Calculated properties

r2SCAN molecular dynamics predicts that the oxygen recoil atom in MgO (magnesium oxide) (space group Fm-3m) (PKA bonded to 6 Mg, 184-atom supercell, 0 K, recoil along [-0.24 -0.73 1], 37° from the direction to a bonded neighbor, impact parameter 0.7 Å relative to the O atom 2.9 Å ahead) (remark: this method missed its lab check in oxides; from the kinematics of one head-on collision with a free atom) has a minimum H ion energy to give the threshold recoil (for any lasting damage) of 106 eV, a minimum He ion energy to give the threshold recoil (for any lasting damage) of 37.0 eV, a minimum B ion energy to give the threshold recoil (for any lasting damage) of 24.6 eV, a minimum F ion energy to give the threshold recoil (for any lasting damage) of 23.9 eV, a minimum Ar ion energy to give the threshold recoil (for any lasting damage) of 29.0 eV and a minimum As ion energy to give the threshold recoil (for any lasting damage) of 40.9 eV. rev-vdW-DF2//r2SCAN+rVV10 gives the reaction O-SiPh(OMe)2* + H2O → O-SiPh(OH)(OMe)* + MeOH (co-reactant's ligand exchange; following O-H* + SiPh(OMe)3 → O-SiPh(OMe)2* + MeOH; the grafted Si is bonded to one O of the surface) on a-SiO2 surface, OH coverage 4.1 nm⁻² (1.45 nm² supercell) (remark: r2SCAN+rVV10 missed its lab check on barriers; a higher saddle may lie on the way; one patch of a glass that a learned potential made) an activation barrier (from the adsorbed state) of 1.18 eV, a transition-state energy (relative to the separated reactants) of 0.61 eV and a reverse barrier (from the adsorbed products) of 0.67 eV. harmonic transition-state theory on RPBE//rev-vdW-DF2 predicts that the reaction TaBr4* → TaBr3* + Br* on N-terminated ε-TaN(10-11) has a log10 of the forward rate constant in s⁻¹ (200 °C) of 9.0, a log10 of the forward rate constant in s⁻¹ (300 °C) of 9.6, a log10 of the forward rate constant in s⁻¹ (400 °C) of 10.0 and a log10 of the backward rate constant in s⁻¹ (300 °C, per site at unit coverages) of 3.9. r2SCAN+rVV10 predicts that the reaction Al* + 3 F* + 2 C2H6(g) → Al vacancy + AlF(C2H5)2(g) + 2 HF(g) at a top Al atom (originally bonded to 2 O and 2 F) on a-Al2O3 surface, F surface density 7.2 nm⁻² (1.11 nm² supercell) (remark: this method missed its lab check on which materials etch; one patch of a glass that a learned potential made; the surface is metastable, as it has a lower form) has an overall reaction energy per atom removed of 7.33 eV. ωB97X-D3(BJ) predicts that the gas-phase reaction Mo(cyclo[CH2CHCHCHCHCHCH])(CO)2 + Si(OH)(NH2)3 → MoH(cyclo[CH2CHCHCHCHCHCH])(OSi(NH2)3)(CO)2 (second reactant: a molecular model of a silanol on nitride; surface modeled: silicon nitride) has a Hirshfeld charge on the Mo in the product of 0.43 e. harmonic transition-state theory on rev-vdW-DF2 predicts that CH3O(ads) → HCHO(ads) + H(ads) on Si-terminated TaSi2(10-12) (remark: this method missed its lab check on barriers) has a log10 of the forward rate constant in s⁻¹ (200 °C) of -2.4, a log10 of the forward rate constant in s⁻¹ (300 °C) of 0.2 and a log10 of the forward rate constant in s⁻¹ (400 °C) of 2.1. HSE06 (relaxed in HSE06) gives self-trapped holes (a peroxide at charge +2) in amorphous InGaZnO4 (on atoms within a few Å of an O site at the top of the valence band, originally bonded to Zn at 1.97 Å, Ga at 1.99 Å, In at 2.13 Å, Zn at 2.16 Å) (remark: a learned potential made the glass; not checked against measurements, and a related check on crystals missed; one site in one model) a transition level below conduction band (+2/0) of 1.61 eV, a transition level below conduction band (+2/+1) of 1.14 eV, a transition level below conduction band (+1/0) of 2.07 eV, a transition level above valence band (+2/0) of 1.03 eV, a transition level above valence band (+2/+1) of 1.49 eV and a transition level above valence band (+1/0) of 0.57 eV. LAK on r2SCAN geometries gives an O atom (bonded to 3 Zn; 3.13 Å from the defect) at an O vacancy holding one H (charge -1; as H on metal; the missing O was bonded to 1 In, 1 Ga and 2 Zn; nearest metals Zn at 1.6 Å, In at 1.6 Å, Zn at 2.1 Å, Zn at 2.4 Å and Ga at 2.9 Å) in amorphous In-Ga-Zn-O (In:Ga:Zn = 1:1:4) (remark: such values missed their lab check; a learned potential made the glass; it may ionize in a larger cell; metals trap two of the electrons, and in HSE06 such forms are almost never as stable as charge +1) a quadrupole coupling C_Q of ¹⁷O of 3.03 MHz. r2SCAN+rVV10 gives tetragonal (P42/nmc) ZrO2 with Co on 9.38% of the cation sites and compensating vacancies on 4.69% of the O sites (stress-free, one quasi-random Zr29Co3O61 cell) (remark: not checked against measurements) a shortest edge of the pseudocubic cell of 5.073 Å, a middle edge of the pseudocubic cell of 5.074 Å and a longest edge of the pseudocubic cell of 5.146 Å. B2GP-PLYP-D3(BJ)//ωB97X-D3(BJ) gives the process CHCl(g) + e⁻ → CH(g) + Cl⁺(g) + 2e⁻ (remark: this method's mean absolute error is over its lab check's limit; a ground state's spin is unsure) a thermochemical threshold energy at 0 K of 16.81 eV. optB88-vdW//r2SCAN+rVV10 gives the reaction Hf(MeCp)2Me(OMe) → Hf(MeCp)2(OMe)* + Me* (Hf(MeCp)2Me(OMe) = methoxo(methyl)bis(methylcyclopentadienyl)hafnium) at a full inhibitor layer of butylphosphonic acid (bound by BuPO3H2 → PC4H10O3* + ½ H2; 5.4 per nm²) on bare (111) face of copper (surface cell area 1.48 nm²) (remark: not checked against measurements; a product has no bond to the surface, and might desorb; a surface atom is drawn up, over an unknown barrier; the inhibitors move aside, over an unknown barrier) a reaction energy (from the separated reactants to the adsorbed products) of 1.79 eV. RPBE//rev-vdW-DF2 gives the splitting of surface-bound OH into adsorbed hydrogen and oxygen atoms on Mo(110) (remark: not checked against measurements) a reaction energy (each species adsorbed separately) of -1.11 eV. r2SCAN + T-matrix and Boltzmann transport predicts that a substitutional Sc impurity at the Zn site in wurtzite OZn (space group P63mc) (defect charge +1, concentration 1e20 cm⁻³, carrier-phonon scattering not included) (remark: this method missed its lab check on dopants that give free carriers; the defect's scattering is probably a little low; the longest shear waves are probably too slow) has a mean phonon-defect scattering rate from the force-constant change alone (0.5 THz) of 0.064 ns⁻¹ and a mean phonon-defect scattering rate from the force-constant change alone (1 THz) of 0.61 ns⁻¹. ωB97M-V//ωB97X-D3(BJ) gives gaseous SiHBr2 (name: dibromosilyl radical) a Si 3p share of the orbital emptied by vertical ionization of 43 %, a Br 4p share of the orbital emptied by vertical ionization of 31 %, a Si 3s share of the orbital emptied by vertical ionization of 17 %, a H 1s share of the orbital emptied by vertical ionization of 6 % and a root-mean-square radius of the orbital emptied by vertical ionization of 1.9 Å. B2GP-PLYP-D3(BJ)//ωB97X-D3(BJ) gives the gas-phase dissociative electron attachment e⁻ + IrCp(C2H4)(CO) → Ir(C2H4)(CO)⁻ + Cp (remark: not checked against measurements) a thermochemical threshold energy at 0 K of 2.51 eV. RPBE//r2SCAN+rVV10 gives the reaction SiH3CH3(g) → SiH2CH3* + H* (dissociative adsorption) at the two atoms of one dimer (bare Ge and bare Ge) on otherwise Cl-covered Ge(001)-2×1 (2.56 nm² cell) (remark: not checked against measurements) an adsorption energy before reaction (negative if bound) of 0.03 eV and a reaction energy (from the separated reactants to the product) of -0.83 eV. DFT (PBEsol) gives a substitutional Ge impurity at the B site in c-AsB (q = +1) (remark: from a small supercell, whose images affect the defect strongly) a distance from Ge to As (the 4 nearest As) of 2.32 Å and a stretching force constant between Ge and As (the 4 nearest As) of 12.2 eV/Å². ωB97M-V//ωB97X-D3(BJ) predicts that gaseous Cu(OH)(dmap) (name: (1-dimethylamino-2-propoxo)(hydroxo)copper) (remark: not checked against measurements; the double hybrid and the other functionals disagree) has a vertical electron affinity of 0.93 eV, an adiabatic electron affinity (the anion is rearranged) of 1.78 eV and an anion vertical detachment energy (the anion is rearranged) of 3.14 eV. LAK + defect scattering theory predicts that a substitutional Mg impurity at the Al site in Mo3Al intermetallic (space group Pm-3n) (remark: not checked against measurements) has a residual resistivity in the dilute limit of 1.20 μΩ cm per at.%. HISS predicts that an interstitial H atom near the interface of a HfO2 layer on Si(001) (6.9 Å into the amorphous HfO2 from interface 2, the lower (001) face of Si against HfO2, bonded to 1 O at charge +1, bonded to 2 Hf at charge -1, Fermi level at the VBM of Si, against H2 molecules) (remark: one site in one model; not checked against measurements) has a formation energy (charge +1) of -0.72 eV and a formation energy (charge -1) of 2.16 eV. HSE06 on r2SCAN geometries predicts that a Ga atom (bonded to 5 O; 3.50 Å from the defect) (the higher in coupling of 2 such) at an O vacancy (charge 0; the missing O was bonded to 1 In and 2 Ga; nearest metals Ga at 1.5 Å, Ga at 1.5 Å, In at 2.3 Å, Ga at 2.7 Å and Ga at 3.5 Å) in amorphous In-Ga-Zn oxide (In:Ga:Zn = 2:3:1) (remark: such values missed their lab check; a learned potential made the glass) has a quadrupole coupling C_Q of ⁷¹Ga of -11.6 MHz. ωB97M-V/C-PCM//B3LYP-D4 predicts that Si-O scission by HF(aq) in Si(OH)3-OAl(OH)2(H2O) (Al silicate cluster) (with 3 extra explicit water molecules and 1 M etchant, via an associative route) (remark: this method missed its lab check; the change with temperature is unreliable; the metal has fewer neighbors than in many solids, so may react far more easily than its film; the metal may hold too few waters; forms with a further bridge, which can be much lower, were left out) has a log10 of the Eyring rate per bond in s⁻¹ (80 °C, 1 mol/L of etchant) of 2.1. HSE06 on r2SCAN geometries predicts that an O atom (bonded to 1 In, 1 Ga and 2 Zn at 1.82 to 2.33 Å) in amorphous In-Ga-Zn oxide (In:Ga:Zn = 2:1:2) (defect-free, quenched sample 4) (remark: such values missed their lab check; a learned potential made the glass) has a quadrupole coupling C_Q of ¹⁷O of 3.70 MHz. DD-RSH-CAM predicts that interstitial Fe in Cu2O (copper oxide) (space group Pn-3m) (remark: the guest may have taken a host atom's site; this charge state isn't settled) has a distance from the Fe atom to its nearest neighbour, O (charge +2) of 1.88 Å. transition-state theory on rev-vdW-DF2//r2SCAN+rVV10 gives the reaction Mo(MeCp)(CO)2(NO) → Mo(MeCp)(CO)(NO)* + CO (Mo(MeCp)(CO)2(NO) = dicarbonyl(methylcyclopentadienyl)(nitrosyl)molybdenum) on β-Si3N4(0001) surface with OH and NH densities of 6.0 and 6.0 nm⁻², respectively (1.50 nm² supercell, gas pressure 10 Pa) (remark: this method missed its lab check on sticking probabilities; a lower path may exist; the slab has a lower form; with estimated vibrations) a log10 of the net rate per site in s⁻¹, ignoring competing reactions (150 °C) of -13.2, a log10 of the net rate per site in s⁻¹, ignoring competing reactions (250 °C) of -10.9, a log10 of the net rate per site in s⁻¹, ignoring competing reactions (350 °C) of -9.3 and a log10 of the net rate per site in s⁻¹, ignoring competing reactions (450 °C) of -8.2. ωB97M-V//ωB97X-D3(BJ) predicts that gaseous Al(NH2) (name: amidoaluminium) has a ground-state spin multiplicity of 1. HSE06 hybrid DFT gives a Si atom (bonded to 4 N at 1.66 to 1.74 Å; 3.1 Å from the defect's centre; 6.8 Å into the amorphous Si3N4 from the interface) at an N vacancy (charge -3; 4.6 Å into the amorphous Si3N4 from the interface) in a stack of Si3N4 with an overlayer of SiO2 (remark: one small model of the interface; atoms move off their sites) an intrinsic-atomic-orbital (IAO) charge of Si (ground state) of 1.49 e. HSE06 on r2SCAN geometries gives an O atom (of a hydroxyl; neighbours Ga at 1.89 Å (which has 4 O), In at 2.22 Å (6 O); H at 0.966 Å; 0.97 Å from the defect) at interstitial H (charge +1; as a hydroxyl; nearest metals Ga at 2.5 Å, In at 2.7 Å, In at 3.0 Å, In at 3.3 Å and Zn at 3.5 Å) in amorphous In-Ga-Zn-O (In:Ga:Zn = 2:1:1) (remark: such values missed their lab check; a learned potential made the glass; the sign means little, as η is near 1) a quadrupole coupling C_Q of ¹⁷O of 6.32 MHz and a field-gradient asymmetry η of 0.98. RPBE gives Ta segregant at the N-terminated Mo(110)/WC-type TaN(0001) coincidence interface (one solute atom per 1.05 nm², with TaN strained 1.4% and -0.7% to fit a 15:14 surface-cell match at 0.4° rotation) (remark: the same calculation in r2SCAN missed its lab check; an idealized interface, with no sites tried inside the TaN; the fracture surfaces are metastable) a Rice-Wang change in the work of separation per solute atom (negative if embrittling) (solute on the Mo fracture surface) of 0.47 eV. r2SCAN molecular dynamics predicts that a recoiling O atom in HfO2 (monoclinic baddeleyite structure, axes a < b < c, β = 99°, bonded to 3 Hf, 192-atom cell at 0 K, kicked about 3° off the line of one of its bonds, away from that neighbour, 33° from pointing at a bonded neighbour, 112° from the c axis, on a line that passes 1.0 Å from the O atom 2.3 Å ahead, one trajectory after a recoil of 29.7 eV) has a distance of the struck atom from its site (at 28.08 fs) of 2.65 Å, a distance of the struck atom from its site (at 41.54 fs) of 3.41 Å, a distance of the struck atom from its site (at 63.54 fs) of 3.78 Å, a distance of the struck atom from its site (at 93.88 fs) of 3.86 Å, a distance of the struck atom from its site (at 139.16 fs) of 3.95 Å and a distance of the struck atom from its site (at 207.87 fs) of 3.71 Å. ωB97M-V//ωB97X-D3(BJ) predicts that gaseous MoO(NMe2) (name: (dimethylamido)oxomolybdenum) has a ground-state spin multiplicity of 4. transition-state theory on PBE0-D3(BJ) predicts that the gas-phase reaction B(tBu)3 → BH(tBu)2 + Me2C=CH2 (remark: not checked against measurements) has a log10 of the high-pressure rate constant in s⁻¹ (200 °C) of -0.1, a log10 of the high-pressure rate constant in s⁻¹ (300 °C) of 2.2 and a log10 of the high-pressure rate constant in s⁻¹ (400 °C) of 3.8.